Relaxed structures from a DFT study of interstitial O near the interface of Al2SiO5 on GaN(0001)

They can include metastable forms and reference structures, such as a clean host or a free molecule. Learned potentials proposed many of the starting structures, and made any amorphous part.

A periodic cell (Al30Ga75H4N75O77Si15, charge +2), relaxed in r2SCAN:
276
Lattice="11.4785 0 0 -0.4415 11.47 0 0.5053 -0.5656 23.5528" pbc="T T T"
N 3.592 0.93 0.024
N 7.233 8.587 0.03
N 0.996 10.136 0.034
N 0.48 1.664 0.052
N 2.674 3.968 0.057
Ga 4.516 4.474 0.148
N 8.064 5.541 0.073
N 10.277 7.843 0.055
N 9.387 10.862 0.067
Ga 8.468 0.71 0.483
Ga 5.401 1.462 0.462
Ga 7.596 3.716 0.521
Ga 3.617 7.537 0.511
Ga 5.848 9.814 0.542
Ga 10.698 3.006 0.629
Ga 1.394 5.309 0.607
Ga 9.867 6.005 0.592
Ga 6.686 6.811 0.606
Ga 0.575 8.337 0.648
Ga 2.815 10.553 0.578
Ga 2.247 2.196 0.679
Ga 8.931 9.074 0.708
Ga -0.329 11.378 0.706
O 4.917 4.082 2.096
N 8.481 0.674 2.476
N 5.424 1.363 2.461
N 7.673 3.711 2.503
N 3.559 7.641 2.523
N 5.842 9.846 2.519
N 2.739 10.656 2.546
N 2.294 2.212 2.613
N 10.718 2.982 2.583
N 1.334 5.34 2.571
N 9.781 6.052 2.558
N 6.699 6.802 2.576
N 0.537 8.351 2.585
N 8.939 9.099 2.628
N -0.349 11.381 2.626
N 4.15 4.836 2.862
Ga 6.749 0.115 3.173
Ga 3.643 0.943 3.206
Ga 8.977 2.433 3.177
Ga 6.083 2.977 3.221
Ga 11.068 4.785 3.221
Ga 8.021 5.521 3.19
Ga 1.844 7.091 3.241
Ga 10.258 7.82 3.231
Ga 7.169 8.591 3.206
Ga 4.056 9.403 3.182
Ga 0.994 10.125 3.237
Ga 9.358 10.886 3.225
Ga 0.525 1.682 3.254
Ga 2.485 3.986 3.301
Ga 4.941 6.54 3.265
N 6.715 0.183 5.13
N 8.919 2.465 5.13
N 5.824 3.233 5.097
N 8.027 5.531 5.145
N 4.058 9.369 5.145
N 3.62 0.946 5.16
N 0.529 1.698 5.197
N 2.686 3.995 5.218
N 11.118 4.769 5.165
N 4.934 6.338 5.189
N 1.851 7.073 5.186
N 10.254 7.834 5.179
N 7.149 8.598 5.158
N 0.979 10.13 5.185
N 9.358 10.893 5.169
Ga 11.563 -0.086 5.841
Ga 8.479 0.69 5.803
Ga 5.379 1.445 5.797
Ga 10.68 2.982 5.804
Ga 7.603 3.746 5.785
Ga 4.486 4.525 5.76
Ga 1.386 5.304 5.839
Ga 9.799 6.049 5.793
Ga 6.715 6.817 5.804
Ga 3.604 7.605 5.835
Ga 0.534 8.357 5.839
Ga 8.917 9.107 5.805
Ga 5.819 9.869 5.801
Ga 2.74 10.631 5.833
Ga 2.29 2.196 5.853
N 8.488 0.693 7.745
N 5.373 1.468 7.73
N 10.687 2.983 7.746
N 7.589 3.739 7.723
N 4.492 4.517 7.71
N 9.818 6.046 7.732
N 6.694 6.806 7.742
N 5.816 9.874 7.749
N 11.558 -0.09 7.801
N 2.294 2.206 7.803
N 1.417 5.287 7.768
N 3.627 7.575 7.764
N 0.553 8.366 7.791
N 8.919 9.1 7.756
N 2.737 10.622 7.792
Ga 8.042 5.539 8.33
Ga 6.709 0.202 8.356
Ga 3.632 0.925 8.431
Ga 0.508 1.701 8.416
Ga 8.927 2.477 8.388
Ga 5.809 3.256 8.372
Ga 2.743 4.012 8.405
Ga 11.134 4.763 8.384
Ga 4.929 6.285 8.414
Ga 1.871 7.069 8.418
Ga 10.261 7.832 8.382
Ga 7.146 8.593 8.377
Ga 4.06 9.339 8.446
Ga 9.342 10.876 8.434
Ga 0.981 10.146 8.49
N 8.064 5.553 10.247
N 6.701 0.23 10.274
N 8.937 2.494 10.341
N 5.802 3.272 10.311
N 11.156 4.759 10.325
N 1.886 7.059 10.34
N 10.297 7.817 10.322
N 7.136 8.572 10.315
N 3.629 0.918 10.39
N 0.491 1.697 10.37
N 2.733 4.012 10.367
N 4.929 6.263 10.366
N 4.06 9.304 10.391
N 9.302 10.863 10.407
N 0.971 10.175 10.499
Ga 5.393 1.472 10.945
Ga 2.278 2.212 10.897
Ga 7.586 3.798 10.863
Ga 9.82 6.042 10.878
Ga 6.706 6.78 10.909
Ga 5.829 9.89 10.909
Ga 8.429 0.717 10.972
Ga 10.685 3.009 10.998
Ga 1.424 5.303 10.98
Ga 0.575 8.329 10.968
Ga 8.898 9.033 11.007
Ga 11.479 -0.059 11.065
Ga 4.49 4.513 11.062
Ga 3.63 7.528 11.132
Ga 2.806 10.598 11.134
H 9.016 8.692 12.498
O 6.024 10.34 12.616
O 7.563 3.835 12.705
O 9.786 5.682 12.716
O 6.839 6.418 12.69
O 8.345 1.081 12.836
O 5.449 1.815 12.798
O 2.228 2.095 12.755
O 0.967 8.184 12.766
O 11.084 0.375 12.91
O 11.093 3.16 12.892
O 4.159 4.164 12.92
O 1.182 5.457 12.873
O 3.571 7.075 12.903
O 3.321 10.439 12.89
Al 7.106 2.26 13.405
Al 0.611 1.783 13.522
Al 11.134 4.836 13.502
Al 8.184 5.429 13.522
Al 3.862 2.243 13.61
Al 2.154 6.658 13.806
Al 9.506 0.185 13.892
O 8.14 10.087 14.027
Si 6.448 10.077 14.113
Si 0.553 8.828 14.193
Al 6.348 7.048 14.302
O 1.332 10.218 14.434
Si 2.874 10.8 14.385
Si 4.281 4.765 14.454
O 10.49 8.888 14.467
O 8.125 7.035 14.634
O 5.933 8.654 14.646
O 3.453 0.899 14.652
O 8.764 4.469 14.881
O 5.567 5.594 14.855
Al 8.841 8.627 14.874
O 7.11 2.407 15.071
O 4.09 3.253 15.14
O 2.953 5.516 15.105
O 1.158 7.551 15.093
O 6.476 -0.268 15.16
O 0.777 1.738 15.197
O 11.2 5.249 15.274
O 9.739 0.76 15.47
O 3.555 10.28 15.843
Si 9.768 4.76 16.035
Al 0.099 6.759 16.439
O 8.64 9.245 16.438
Al 5.609 -0.366 16.65
Al 1.063 0.825 16.574
Si 6.671 2.439 16.562
Al 3.621 2.404 16.75
O 5.305 1.529 16.842
O 10.119 3.377 16.87
O 0.754 10.579 16.868
Al 9.51 1.414 17.006
O 1.784 3.512 16.973
Al 2.783 5.051 16.963
O 9.697 6.119 16.957
O 6.627 3.892 17.215
O 2.686 0.981 17.305
O 1.462 6.179 17.42
O 11.155 8.15 17.411
Al 2.654 10.643 17.391
O 7.777 1.597 17.498
Al 0.254 3.251 17.72
O 3.892 6.616 17.679
O 6.71 6.795 17.709
O 4.014 3.89 17.751
Si 8.144 9.714 17.847
O 6.529 10.135 17.757
O 11.317 1.398 17.884
Si 0.389 9.429 17.97
Al 8.431 6.744 18.215
O 2.026 9.065 18.188
O 4.207 10.816 18.216
O 9.355 -0.269 18.256
Al 2.41 7.335 18.43
Si 5.32 6.912 18.494
Al 5.571 4.084 18.569
O 8.43 8.448 18.835
Al 10.756 0.154 19.242
O 11.331 4.112 19.189
Al 5.434 10.064 19.208
O 11.252 10.202 19.213
Al 7.578 1.694 19.338
O 8.813 5.305 19.256
O 4.959 8.302 19.276
O 9.19 2.535 19.384
O 5.398 5.589 19.527
O 6.225 2.8 19.617
Si 9.751 4.086 19.638
O 7.082 0.075 19.96
O 2.063 6.974 20.035
O 10.691 0.892 20.902
O 5.347 10.018 21.078
O 1.774 -0.369 21.299
O 7.715 1.976 21.287
O 1.402 2.557 21.272
O 10.096 3.811 21.276
O 2.3 4.731 21.28
O 9.386 7.282 21.29
O 6.353 7.5 21.328
O 8.051 9.848 21.334
O 4.63 2.768 21.416
Si 6.301 2.938 21.402
Al 5.677 5.881 21.413
O 2.924 9.024 21.364
Al 9.467 2.128 21.53
Al 0.438 4.24 21.508
O 6.726 4.491 21.485
O 0.289 6.037 21.462
Si 2.403 6.36 21.473
O 4.047 6.662 21.491
Al 4.605 8.427 21.501
O 0.22 8.66 21.452
Si 6.76 10.785 21.461
Al 0.837 0.979 21.744
Al 3.006 3.211 21.739
Al 7.935 8.13 21.669
Si 10.87 7.321 21.846
Si 1.52 9.589 21.806
H 4.03 0.351 22.556
H 8.528 4.992 22.605
H 9.898 10.218 22.6
N 7.191 -0.363 23.242
N 6.374 2.629 23.324
N 9.482 1.917 23.424
N 2.306 6.523 23.363
N 11.681 4.169 23.484
N 5.463 5.717 23.51
N 4.627 8.734 23.484

A periodic cell (Al30Ga75H4N75O77Si15, charge +2), relaxed in r2SCAN:
276
Lattice="11.4785 0 0 -0.4415 11.47 0 0.5053 -0.5656 23.5528" pbc="T T T"
N 5.725 3.29 0.05
N 10.294 7.825 0.033
N 7.229 8.552 0.026
N 3.594 0.941 0.059
N 0.455 1.664 0.054
N 2.677 3.979 0.076
N 8.015 5.536 0.096
N 9.402 10.846 0.076
Ga 8.488 0.704 0.535
N 4.827 6.388 0.474
Ga 5.853 9.805 0.542
Ga 5.391 1.453 0.561
Ga 10.648 2.996 0.611
Ga 7.564 3.709 0.601
Ga 1.386 5.291 0.601
Ga 9.861 5.983 0.6
Ga 0.588 8.341 0.624
Ga 2.848 10.569 0.56
Ga 2.225 2.193 0.694
Ga 6.729 6.834 0.725
Ga 8.938 9.061 0.708
Ga -0.303 11.363 0.692
Ga 4.389 4.491 0.795
O 4.284 7.578 1.569
N 8.508 0.65 2.5
N 5.427 1.39 2.518
N 5.875 9.834 2.521
N 2.815 10.547 2.533
N 2.313 2.16 2.618
N 10.701 2.949 2.566
N 7.618 3.703 2.555
N 1.455 5.257 2.559
N 9.858 6.007 2.554
N 0.617 8.292 2.555
N 8.973 9.058 2.623
N -0.302 11.332 2.611
N 4.522 4.441 2.704
N 6.777 6.755 2.66
N 3.769 7.439 2.894
Ga 6.76 0.138 3.194
Ga 3.661 0.884 3.211
Ga 0.54 1.663 3.242
Ga 8.941 2.429 3.199
Ga 5.872 3.152 3.229
Ga 11.163 4.726 3.21
Ga 8.112 5.476 3.231
Ga 10.307 7.782 3.227
Ga 7.193 8.559 3.248
Ga 1.046 10.077 3.235
Ga 9.393 10.855 3.228
Ga 2.74 3.949 3.272
Ga 1.87 6.994 3.26
Ga 4.157 9.384 3.303
Ga 5.114 6.131 3.42
N 6.755 0.132 5.147
N 8.955 2.426 5.143
N 3.655 0.889 5.162
N 0.56 1.657 5.184
N 5.869 3.179 5.169
N 2.762 3.95 5.204
N 11.179 4.724 5.152
N 8.092 5.484 5.174
N 1.912 7.027 5.188
N 10.309 7.793 5.169
N 7.191 8.557 5.188
N 4.111 9.327 5.219
N 1.026 10.084 5.177
N 9.399 10.849 5.167
N 5.014 6.221 5.302
Ga 0.125 -0.127 5.834
Ga 8.52 0.65 5.808
Ga 5.423 1.4 5.803
Ga 2.325 2.16 5.832
Ga 10.718 2.942 5.798
Ga 7.636 3.695 5.803
Ga 1.453 5.238 5.829
Ga 9.862 6.002 5.797
Ga 0.59 8.311 5.843
Ga 8.967 9.064 5.814
Ga 4.536 4.431 5.855
Ga 6.784 6.768 5.855
Ga 3.68 7.529 5.855
Ga 5.88 9.832 5.852
Ga 2.775 10.591 5.864
N 8.524 0.652 7.749
N 5.409 1.42 7.739
N 10.721 2.944 7.74
N 7.628 3.7 7.743
N 9.859 6.008 7.731
N 11.592 -0.131 7.792
N 2.323 2.165 7.788
N 4.522 4.465 7.78
N 1.454 5.25 7.761
N 6.745 6.771 7.779
N 3.665 7.535 7.782
N 0.593 8.327 7.787
N 8.96 9.058 7.76
N 5.855 9.83 7.788
N 2.77 10.583 7.811
Ga 8.086 5.496 8.343
Ga 6.747 0.164 8.367
Ga 3.666 0.894 8.424
Ga 0.54 1.66 8.403
Ga 8.963 2.438 8.388
Ga 5.853 3.203 8.387
Ga 2.76 3.967 8.409
Ga 11.17 4.725 8.373
Ga 4.97 6.25 8.424
Ga 1.907 7.03 8.42
Ga 10.302 7.791 8.383
Ga 7.193 8.553 8.41
Ga 9.376 10.833 8.434
Ga 4.091 9.299 8.469
Ga 1.009 10.107 8.49
N 6.737 0.194 10.282
N 8.965 2.458 10.342
N 5.837 3.233 10.32
N 11.173 4.723 10.313
N 8.089 5.518 10.26
N 1.907 7.03 10.347
N 10.327 7.782 10.316
N 7.169 8.544 10.345
N 3.664 0.898 10.379
N 0.516 1.659 10.362
N 2.742 3.977 10.362
N 4.95 6.242 10.37
N 4.08 9.277 10.423
N 9.328 10.822 10.404
N 0.995 10.144 10.495
Ga 5.433 1.434 10.943
Ga 2.301 2.174 10.874
Ga 7.616 3.762 10.87
Ga 9.845 6.011 10.868
Ga 6.73 6.749 10.904
Ga 5.863 9.858 10.92
Ga 8.466 0.681 10.969
Ga 10.711 2.974 10.981
Ga 4.513 4.484 11.012
Ga 1.434 5.269 10.96
Ga 0.596 8.3 10.964
Ga 8.94 8.991 11.033
Ga 11.498 -0.097 11.052
Ga 3.651 7.49 11.136
Ga 2.823 10.588 11.118
H 9.098 8.644 12.511
O 5.976 10.341 12.627
O 2.261 2.036 12.737
O 7.583 3.804 12.716
O 9.774 5.648 12.708
O 6.805 6.37 12.69
O 8.374 1.05 12.829
O 5.493 1.795 12.803
O 1.13 5.463 12.838
O 0.972 8.207 12.786
O 11.092 0.333 12.896
O 11.109 3.127 12.885
O 4.151 4.166 12.853
O 3.549 7.043 12.918
O 3.264 10.632 12.901
Al 7.153 2.23 13.419
Al 0.624 1.738 13.489
Al 3.899 2.254 13.523
Al 11.115 4.804 13.489
Al 8.172 5.423 13.502
Al 2.086 6.667 13.76
Al 9.523 0.158 13.896
O 8.144 10.068 14.011
Si 6.459 10.059 14.097
Si 0.553 8.849 14.217
Al 6.329 7.046 14.282
Si 4.229 4.792 14.383
Si 2.837 10.884 14.409
O 10.496 8.886 14.537
O 1.332 10.231 14.499
O 8.111 7.037 14.599
O 5.923 8.648 14.64
O 3.517 0.997 14.752
O 8.677 4.51 14.914
O 5.445 5.672 14.857
Al 8.825 8.619 14.857
O 4.182 3.256 15.022
O 2.794 5.365 15.012
O 0.827 1.631 15.136
O 7.273 2.296 15.095
O 1.154 7.55 15.092
O 6.52 -0.305 15.176
O 11.13 5.259 15.259
O 9.714 0.716 15.49
O 3.539 10.33 15.83
Si 9.699 4.794 16.049
Al 3.796 2.187 16.437
Al 11.515 6.789 16.395
O 8.526 9.152 16.449
Al 5.585 -0.368 16.6
Si 6.756 2.442 16.555
Al 1.075 1.113 16.707
Al 2.396 4.741 16.737
O 5.406 1.479 16.779
O 1.339 3.358 17.003
O 9.936 3.474 16.974
O 6.49 3.931 17.045
O 9.672 6.172 16.968
O 0.703 10.776 16.975
Al 9.42 1.21 17.059
O 2.752 1.055 17.308
O 1.414 6.111 17.331
O 3.906 6.943 17.412
O 11.158 8.212 17.353
Al 2.582 10.701 17.356
O 3.778 3.816 17.465
O 7.784 1.692 17.64
O 6.723 6.935 17.599
Al 11.404 3.27 17.925
Si 8.139 9.686 17.864
O 6.549 10.224 17.855
O 11.163 1.43 17.991
Si 0.349 9.505 17.952
O 1.982 9.098 18.109
O 9.358 -0.322 18.216
Al 8.415 6.81 18.184
Si 5.273 7.019 18.24
Al 2.382 7.341 18.226
O 4.166 10.814 18.155
Al 5.317 4.039 18.315
O 8.425 8.463 18.893
Al 5.328 9.977 19.075
O 5.249 5.625 19.208
O 11.173 10.16 19.248
Al 10.686 0.123 19.318
O 8.688 5.424 19.336
O 4.96 8.28 19.298
O 5.93 2.886 19.435
O 11.236 4.236 19.367
Al 7.438 2.074 19.483
O 9.117 2.704 19.535
Si 9.641 4.246 19.818
O 2.129 6.964 19.864
O 7.832 0.61 20.539
O 5.571 10.24 20.825
O 10.638 0.957 20.915
Al 5.503 6.011 20.905
O 2.393 4.696 21.183
O 6.368 7.474 21.239
O 2.982 9.228 21.172
O 1.671 -0.341 21.275
O 1.389 2.578 21.302
Si 2.237 6.312 21.315
O 9.439 7.231 21.287
Al 4.654 8.638 21.298
O 7.524 2.805 21.372
O 10.019 3.908 21.414
O 0.396 6.043 21.397
O 3.99 6.788 21.439
O 0.322 8.604 21.414
O 8.117 9.765 21.402
Al 9.247 2.146 21.475
O 4.559 2.348 21.502
Al 0.405 4.185 21.477
Si 6.966 10.861 21.524
Al 7.961 8.056 21.668
Si 1.556 9.638 21.742
Al 0.768 1.015 21.753
Al 3.049 3.175 21.769
Si 10.921 7.315 21.84
Si 5.994 3.053 21.853
O 5.764 4.653 21.864
H 4.086 0.422 22.59
H 8.533 4.973 22.629
H 9.884 10.216 22.608
N 2.227 6.513 23.232
N 4.674 8.878 23.242
N 7.213 -0.354 23.287
N 9.393 1.908 23.4
Ga 4.015 7.089 23.361
N 11.675 4.168 23.468
N 1.55 9.564 23.531

A periodic cell (Al30Ga75H4N75O77Si15, charge +2), relaxed in r2SCAN:
276
Lattice="11.4785 0 0 -0.4415 11.47 0 0.5053 -0.5656 23.5528" pbc="T T T"
N 3.575 0.909 0.032
Ga 3.576 7.496 0.021
N 10.261 7.826 0.038
N 7.22 8.589 0.021
N 0.992 10.119 0.028
N 0.454 1.654 0.056
N 2.675 3.965 0.063
N 8.05 5.539 0.077
N 9.376 10.859 0.068
Ga 8.45 0.713 0.485
Ga 5.374 1.481 0.487
Ga 7.552 3.719 0.544
Ga 5.832 9.819 0.525
Ga 10.664 2.995 0.618
Ga 4.483 4.506 0.57
Ga 1.375 5.271 0.583
Ga 9.858 5.982 0.581
Ga 6.682 6.82 0.605
Ga 0.557 8.325 0.626
Ga 2.815 10.529 0.571
Ga 2.229 2.185 0.671
Ga 8.918 9.07 0.696
Ga -0.336 11.368 0.707
O 3.062 7.397 2.022
N 8.486 0.686 2.472
N 5.391 1.434 2.477
N 7.589 3.729 2.518
N 5.893 9.914 2.511
N 2.286 2.196 2.602
N 10.674 2.951 2.573
N 4.503 4.496 2.553
N 1.372 5.234 2.558
N 9.833 6.025 2.553
N 6.782 6.802 2.574
N 0.489 8.341 2.573
N 8.928 9.106 2.618
N 2.757 10.607 2.551
N -0.338 11.365 2.628
N 4.037 7.679 2.849
Ga 6.745 0.219 3.173
Ga 3.631 0.94 3.193
Ga 0.525 1.689 3.243
Ga 8.904 2.456 3.175
Ga 5.831 3.201 3.167
Ga 2.743 3.989 3.203
Ga 11.093 4.709 3.219
Ga 8.081 5.495 3.187
Ga 10.203 7.816 3.232
Ga 7.16 8.6 3.212
Ga 1.001 10.109 3.244
Ga 9.356 10.896 3.222
Ga 5.129 6.143 3.284
Ga 1.546 6.956 3.295
Ga 4.166 9.559 3.287
N 6.73 0.184 5.133
N 8.928 2.462 5.129
N 5.836 3.224 5.124
N 8.061 5.518 5.143
N 3.631 0.93 5.152
N 0.54 1.692 5.189
N 2.749 3.987 5.155
N 11.148 4.752 5.16
N 4.984 6.265 5.201
N 1.873 7.057 5.161
N 10.27 7.822 5.176
N 7.162 8.591 5.163
N 4.092 9.384 5.207
N 0.996 10.115 5.187
N 9.37 10.886 5.167
Ga 11.575 -0.09 5.836
Ga 8.493 0.691 5.802
Ga 5.396 1.449 5.788
Ga 2.309 2.204 5.82
Ga 10.689 2.967 5.8
Ga 7.602 3.729 5.778
Ga 4.513 4.479 5.813
Ga 1.435 5.247 5.82
Ga 9.826 6.029 5.795
Ga 6.749 6.801 5.811
Ga 3.661 7.569 5.793
Ga 0.548 8.353 5.85
Ga 8.933 9.101 5.808
Ga 5.865 9.879 5.832
Ga 2.744 10.638 5.858
N 8.503 0.685 7.747
N 5.385 1.458 7.73
N 10.701 2.974 7.742
N 7.604 3.729 7.725
N 4.505 4.503 7.748
N 1.44 5.271 7.749
N 9.837 6.034 7.73
N 6.716 6.796 7.746
N 3.646 7.559 7.733
N 11.572 -0.1 7.796
N 2.308 2.201 7.783
N 0.572 8.352 7.789
N 8.938 9.09 7.757
N 5.837 9.866 7.77
N 2.747 10.616 7.803
Ga 8.06 5.523 8.331
Ga 6.723 0.202 8.361
Ga 3.646 0.925 8.428
Ga 0.527 1.693 8.406
Ga 8.941 2.471 8.387
Ga 5.829 3.24 8.382
Ga 2.754 3.997 8.415
Ga 11.155 4.753 8.376
Ga 4.946 6.277 8.414
Ga 1.896 7.052 8.405
Ga 10.277 7.818 8.381
Ga 7.166 8.58 8.383
Ga 4.07 9.323 8.439
Ga 9.355 10.869 8.433
Ga 0.991 10.137 8.492
N 8.079 5.543 10.249
N 6.714 0.224 10.277
N 8.952 2.486 10.341
N 5.819 3.261 10.322
N 11.171 4.751 10.318
N 1.902 7.048 10.329
N 10.312 7.809 10.321
N 7.15 8.563 10.319
N 3.642 0.913 10.389
N 0.505 1.689 10.363
N 2.743 4.002 10.373
N 4.941 6.257 10.365
N 4.07 9.293 10.386
N 9.315 10.852 10.409
N 0.982 10.167 10.495
Ga 2.288 2.201 10.898
Ga 7.602 3.789 10.869
Ga 9.834 6.032 10.877
Ga 6.72 6.769 10.908
Ga 5.841 9.881 10.9
Ga 8.443 0.71 10.971
Ga 5.406 1.462 10.952
Ga 10.701 3.002 10.992
Ga 1.434 5.296 10.978
Ga 0.592 8.319 10.957
Ga 8.913 9.022 11.005
Ga 11.492 -0.066 11.061
Ga 4.503 4.505 11.059
Ga 3.643 7.518 11.13
Ga 2.818 10.591 11.127
H 9.014 8.654 12.492
O 6.022 10.331 12.609
O 7.578 3.823 12.713
O 9.791 5.67 12.716
O 6.838 6.398 12.689
O 8.354 1.073 12.835
O 5.461 1.807 12.807
O 2.239 2.08 12.755
O 0.988 8.187 12.756
O 11.096 0.368 12.907
O 11.104 3.155 12.889
O 4.166 4.157 12.921
O 1.182 5.454 12.87
O 3.581 7.062 12.903
O 3.318 10.459 12.889
Al 7.119 2.251 13.415
Al 0.619 1.778 13.524
Al 11.139 4.828 13.505
Al 8.191 5.419 13.525
Al 3.871 2.238 13.605
Al 2.159 6.651 13.799
Al 9.517 0.178 13.884
O 8.153 10.079 14.01
Si 6.461 10.071 14.099
Si 0.566 8.825 14.182
Al 6.35 7.042 14.293
O 1.34 10.212 14.447
Si 2.875 10.806 14.386
Si 4.283 4.763 14.454
O 10.5 8.872 14.452
O 8.128 7.027 14.625
O 5.946 8.651 14.641
O 3.465 0.905 14.669
O 8.764 4.471 14.899
O 5.561 5.599 14.861
Al 8.848 8.616 14.852
O 6.496 -0.27 15.145
O 7.14 2.406 15.082
O 4.105 3.246 15.136
O 2.941 5.492 15.101
O 1.169 7.548 15.08
O 0.785 1.746 15.195
O 11.19 5.259 15.276
O 9.736 0.76 15.461
O 3.566 10.285 15.841
Si 9.766 4.77 16.053
Al 0.091 6.775 16.417
O 8.639 9.219 16.422
Al 5.625 -0.383 16.629
Al 1.089 0.901 16.608
Si 6.706 2.45 16.574
Al 3.705 2.373 16.728
O 5.348 1.517 16.837
O 10.094 3.412 16.932
Al 2.731 5.013 16.947
O 0.764 10.643 16.886
Al 9.507 1.35 17.015
O 1.696 3.531 17.02
O 9.695 6.14 16.966
O 6.613 3.9 17.224
O 2.721 1.013 17.319
O 1.454 6.193 17.398
O 11.168 8.186 17.369
Al 2.664 10.667 17.387
O 7.799 1.62 17.53
O 3.994 3.885 17.719
O 3.899 6.654 17.664
O 6.7 6.815 17.744
O 6.537 10.122 17.734
Al 11.678 3.273 17.8
Si 8.153 9.704 17.825
O 11.297 1.414 17.918
Si 0.394 9.459 17.951
O 9.374 -0.279 18.217
Al 8.427 6.76 18.217
O 2.03 9.088 18.165
O 4.225 10.821 18.203
Al 2.406 7.356 18.375
Si 5.303 6.922 18.51
Al 5.541 4.079 18.576
O 8.44 8.46 18.837
Al 5.465 10.106 19.198
O 11.243 10.192 19.213
Al 10.745 0.142 19.258
O 11.299 4.098 19.305
O 8.79 5.328 19.27
O 4.951 8.319 19.323
Al 7.518 1.723 19.369
O 9.126 2.555 19.493
O 5.348 5.591 19.536
O 6.17 2.806 19.628
Si 9.691 4.106 19.707
O 7.122 0.06 19.927
O 2.082 6.982 19.98
O 10.649 0.894 20.91
O 5.344 10.061 21.061
O 2.304 4.69 21.215
O 1.725 -0.376 21.299
O 1.387 2.539 21.285
O 10.028 3.84 21.339
O 9.379 7.272 21.279
O 6.337 7.473 21.312
O 2.917 9.053 21.32
O 8.031 9.843 21.345
O 7.614 1.921 21.352
O 4.584 2.584 21.414
Al 5.671 5.842 21.415
O 0.317 6.033 21.418
Si 2.283 6.315 21.409
Al 4.6 8.454 21.351
O 0.227 8.635 21.442
Al 9.391 2.133 21.53
Si 6.211 2.903 21.504
Al 0.415 4.193 21.452
O 6.691 4.445 21.475
O 3.999 6.665 21.521
Si 6.76 10.813 21.466
Al 7.919 8.121 21.662
Al 0.799 0.974 21.754
Al 3.019 3.184 21.759
Si 10.863 7.308 21.835
Si 1.512 9.588 21.794
H 4.034 0.344 22.562
H 8.525 4.973 22.609
H 9.885 10.223 22.601
N 7.169 -0.354 23.25
N 2.214 6.492 23.272
N 9.44 1.92 23.426
N 6.291 2.684 23.421
N 4.622 8.738 23.435
N 11.664 4.153 23.457
N 5.479 5.683 23.495
